Calculated properties

SevenNet-0 (machine-learned potential) predicts that Rb2MoWCl12 (R-3m) (remark: doubtful: it relaxed to a cell whose proportions differ from the given one's by over 8%) has an average volume per atom of 32.0 Å³/atom. PET-OMat-S (machine-learned potential) gives a neutral missing Cu atom (VCu) in Sc3Cu4Si4 (C2/m) (33-atom cell, from the pure elements) a ΔE_f of 1.24 eV. PBEsol predicts that a neutral missing O atom (VO) (site 3 of 3) in Cr2Si2O7 (C2/m) (33-atom cell) (remark: not the ground state) has a total spin moment per cell of 18 μ_B and a maximum atom-resolved spin moment of 2.666 μ_B. r2SCAN gives Sc2InN3 (C2/c) an average volume per atom of 11.8 Å³/atom. r2SCAN+D3(BJ) predicts that Hf2TeS3Cl4 (Cm) has a hole conductivity effective mass (directional harmonic mean) of 1.694 mₑ, a median optical transition energy E_med of 6.168 eV and an energy of mixing ΔE_mix (reference states: HfS2Cl2 and HfTe2Cl2, both in space group C2/m) of -9.207 meV/atom. LAK predicts that a substitutional Br impurity at the Te site (BrTe) in Cs2NaLiTe2 (P-4m2) (1 in 8) (remark: doubtful: it includes the strain energy of another functional's geometry) has a ΔE_sub of 0.41 eV. PBEsol gives Nb2Co3Al (P63/mmc) (remark: without LO-TO splitting) a highest optical phonon frequency at Γ of 455 cm-1. r2SCAN+SOC gives a neutral missing Ir atom (VIr) (4-fold site) in Ca2RhIr3Sn4 (P-4m2) (30-atom cell) a density of electronic states g(E) within roughly 0.4 eV on either side of the Fermi level of 0.484 states/eV per atom. r2SCAN gives Y3C (R-3m) a lattice constant a of 3.598 angstrom, a length of lattice vector c of 27.57 angstrom, a density of 4.492 g/cm³, an average nearest-neighbour interatomic distance of 2.758 angstrom and a shortest nearest-neighbor distance of 2.477 angstrom. r2SCAN predicts that the (100) facet of Pb3Sn2Se2Te3 (C2/m) (6.4 Å film) has an electron affinity (EA) of 4.21 eV. r2SCAN predicts that the (110) surface of Mg3ScNi4 (P4/mmm) (8.7 Å film) has a γ_surf of 1.34 J/m². r2SCAN predicts that the (010) surface of Ag5Sn (Cmmm) (12.1 Å film) has an average nearest-neighbour interatomic distance of 2.898 angstrom, a geometric slab thickness excluding atomic radii of 10.05 angstrom and a shortest nearest-neighbor distance of 2.874 angstrom. HSE06 predicts that the (010) facet of AuNi3Sn3 (Cm) (4.0 Å film) (remark: doubtful: it includes the strain energy of another functional's geometry) has a γ_surf of 1.18 J/m². r2SCAN predicts that TiAg2 (P4/nmm) has an average volume per atom of 17.2 Å³/atom. PET-MAD-S 1.6+D3(BJ) (machine-learned potential) gives Ga2Al5N7 (C2/m) a G_Hill of 195.7 GPa, a Young's modulus (Voigt–Reuss–Hill average) of 468.9 GPa, a Hill-averaged Poisson ratio of 0.198, a longitudinal wave velocity of the polycrystalline aggregate of 9.983 km/s, a transverse elastic wave velocity in the polycrystal of 6.125 km/s and an elastic-constant Debye temperature T_D of 987.4 K. vdW-DF-C09 predicts that a substitutional As impurity at the Se site (AsSe) (site 4 of 4) in TaW3S4Se4 (Cm) (1 in 8) has a density of electronic states g(E) within roughly 0.4 eV on either side of the Fermi level of 0.292 states/eV per atom. r2SCAN+SOC predicts that a substitutional P impurity at the C site (PC) (next to 3 Hf, 2 Nb and 1 Ta) in Hf3Ta2NbC6 (P-1) (1 in 12) has a density of electronic states g(E) within roughly 0.4 eV on either side of the Fermi level of 0.287 states/eV per atom. HSE06 gives the (101) facet of ScTiP (P4/nmm) (13.1 Å film) a WF of 3.09 eV. r2SCAN predicts that IrNiSi4 (R-3m) has a density of electronic states g(E) within roughly 0.4 eV on either side of the Fermi level of 0.219 states/eV per atom. PET-OMat-S+D3(BJ) (machine-learned potential) predicts that a substitutional P impurity at the S site (PS) (next to 1 Zn) in Zn2In2S5 (R3m) (1 in 20) has a ΔE_sub of 2.10 eV. r2SCAN predicts that a substitutional Pb impurity at the Si site (PbSi) in stannite Cu2ZnSiTe4 (I-42m) (1 in 5) has a lattice constant a of 6.013 angstrom, a length of lattice vector c of 12.00 angstrom, a mean dopant–neighbour distance over the 4 closest atoms of 2.878 angstrom and a per-atom volume change ΔV/V_0 of 2.075 %. r2SCAN gives the (11-20) surface of IrCo2AgAl4 (R-3m) (4.2 Å film) an average nearest-neighbour interatomic distance of 2.514 angstrom, a geometric slab thickness excluding atomic radii of 2.410 angstrom and a shortest nearest-neighbor distance of 2.472 angstrom. MACE-MPA-0+D3(BJ) (machine-learned potential) gives a two-dimensional crystal of HfPt2S3Se3 (Cm) (1 layer) an energy of cleavage of 0.57 J/m². vdW-DF2 predicts that Ca4Pt3Ag (R-3m) has a density of electronic states g(E) within roughly 0.2 eV on either side of the Fermi level of 0.263 states/eV per atom. r2SCAN predicts that CaAl3Ge (P1) has a formation enthalpy of -0.26 eV per atom. MACE-MPA-0 (machine-learned potential) predicts that a neutral missing Al atom (VAl) (site 2 of 2) in CaMg2Al2N4 (Cm) (27-atom cell, from the pure elements) has a ΔE_f of 7.10 eV. r2SCAN+SOC predicts that the (10-10) facet of β-Nb2C (6.2 Å film) has a density of electronic states g(E) within roughly 0.2 eV on either side of the Fermi level of 0.498 states/eV per atom. DD-RSH-CAM predicts that a neutral Al-on-S antisite (site 2 of 3) in Li5AlS4 (P21/m) (40-atom cell) has a theoretical energy of the lowest unoccupied state relative to the highest occupied state of 2.123 eV, a total spin moment per cell of 1 μ_B and a maximum atom-resolved spin moment of 0.225 μ_B. WC gives the (110) surface of Sc4CoNi3 (P4/mmm) (11.0 Å film) (remark: doubtful) a density of electronic states g(E) within roughly 0.2 eV on either side of the Fermi level of 0.716 states/eV per atom. HSE06 predicts that the (100) facet of RaPo3 (P4/mbm) (4.1 Å film) has a theoretical band gap E_g of 0.91 eV. PBEsol predicts that a neutral missing Ti atom (VTi) (site 3 of 3) in Ti5Ga2N3 (R-3m) (40-atom cell, from the pure elements) has a ΔE_f of 3.29 eV. r2SCAN predicts that a neutral Ti interstitial (Ti_i) in TiPt5P (P4/mmm) (28-atom cell) has a density of electronic states g(E) within roughly 0.4 eV on either side of the Fermi level of 0.798 states/eV per atom.